DFT results

We ran DFT (r2SCAN) on Al3 Hf2 Ti2 (space group P6/mmm, No. 191) and found that its Ti–Ti nearest-neighbor distance is 2.41 Å, its Al–Al nearest-neighbor distance is 2.62 Å and its NN Hf–Al separation is 2.99 Å.
When Ru4 Sc1 Zr3 (space group Pmmm, No. 47) is calculated with DFT (r2SCAN), the NN Zr–Ru separation is 2.77 Å and the NN Sc–Ru separation is 2.81 Å.
We ran r²SCAN+U+rVV10 on Cl4 Cr1 Cs2 (space group Cmce, No. 64) and found that its NN Cr–Cl separation is 2.40 Å and its NN Cs–Cl separation is 3.45 Å.
When B1 La1 Rh2 Ru1 (space group P4/mmm, No. 123) is calculated with DFT (r2SCAN), the NN Rh–B separation is 2.12 Å, the NN Ru–B separation is 2.14 Å and the NN La–Ru separation is 3.00 Å.
When Pd8Pt2Zn (space group C2/m) is calculated with DFT (r2SCAN), the Pd–Pd nearest-neighbor distance is 2.70 Å, the NN Pd–Zn separation is 2.71 Å and the Pt–Pt nearest-neighbor distance is 2.75 Å.
When EuNiF5 (space group C2/c) is calculated with r²SCAN+U, the NN Ni–F separation is 1.96 Å and the NN Eu–F separation is 2.17 Å.
We ran r²SCAN+rVV10 on Nb3 Se4 Te2 (space group P3m1, No. 156) and found that its NN Nb–Se separation is 2.62 Å and its NN Nb–Te separation is 2.78 Å.
We ran DFT (r2SCAN) on LiAg2PaS4 (space group P2/m) and found that its NN Li–S separation is 2.54 Å, its NN Pa–S separation is 2.57 Å and its NN Ag–S separation is 2.60 Å.